Computed values

DFT-PBEsol predicts that ordered Sn₀.₅Ge₀.₄Si₀.₁ in Cm has a formation energy of 0.0 eV/atom. PET-MAD-S 1.6 (machine-learned potential) gives Ag1 As1 Cu2 Te4 in I-42m a formation energy of -0.1 eV/atom.